Simulation summary

CsKCl2 in P4/mmm; LDA; density 3.571 g cm⁻³; average distance from each atom to its closest neighbor 3.323 Å; average distance from Cs to its 8 nearest neighbors 3.323 Å; average distance from K to its 8 nearest neighbors 3.323 Å